DFT (PBEsol) gives neutral Si_i in Sr2Cu2SiGe (Pmm2, no. 25) (24-atom cell) a density of states within about 0.4 eV of the Fermi level of 0.468 states/eV per atom. r2SCAN meta-GGA gives As substituting for Te (site 1 of 2) in CsTe2O6 (R-3m) (1 in 8) a density of states within about 0.4 eV of the Fermi level of 0.070 states/eV per atom. DFT-LDA predicts that a sheet of Nb2TeSSe2 has a density of states within about 0.4 eV of the Fermi level of 0.537 states/eV per atom. rev-vdW-DF2 gives Sc2Hf2Cu3Ag (I4mm) a density of states within about 0.4 eV of the Fermi level of 1.018 states/eV per atom and an energy of mixing from ScHfCu2 and ScHfAg2 in the P4/mmm structure of 12.36 meV/atom. DFT (PBE) gives neutral C_i in Nb2CN (Pmmn, no. 59) (32-atom cell) a density of states within about 0.4 eV of the Fermi level of 0.388 states/eV per atom. vdW-DF-C09 gives neutral V_Al in AlCu (P-6m2, no. 187) (36-atom cell) (remark: doubtful) a density of states within about 0.4 eV of the Fermi level of 0.221 states/eV per atom. r²SCAN+rVV10 gives ZrCo6Si5Ge (P6mm, no. 183) (remark: doubtful: the average over energy may be far from the value at the Fermi level itself, and can even change the other way) a density of states within about 0.4 eV of the Fermi level of 0.514 states/eV per atom. DFT (PBE) predicts that neutral V_Ca in CaCu5 (P6/mmm, no. 191) (36-atom cell) has a density of states within about 0.4 eV of the Fermi level of 0.367 states/eV per atom. DFT (PBE) gives Cu_Ni in Fe7Ni (Im-3m, no. 229) (1 in 4) a density of states within about 0.4 eV of the Fermi level of 0.943 states/eV per atom, a spin polarisation near the Fermi level of -17.62 %, a net spin moment of the cell of 70.66 μB and a largest spin moment on one atom of 2.553 μB. DFT (PBEsol) predicts that neutral V_Pt (next to 6 In and 3 Y) in YPtIn (P31m, no. 157) (27-atom cell) has a density of states within about 0.4 eV of the Fermi level of 0.562 states/eV per atom. DFT-LDA predicts that a neutral Ru-on-Co antisite in RuIrCo (P3m1) (27-atom cell) has a density of states within about 0.4 eV of the Fermi level of 1.251 states/eV per atom, a spin polarisation near the Fermi level of -1.31 % and a largest spin moment on one atom of 0.710 μB. DFT (PBEsol) gives ZrTa2C3 (P-3m1, no. 164) a density of states within about 0.4 eV of the Fermi level of 0.296 states/eV per atom.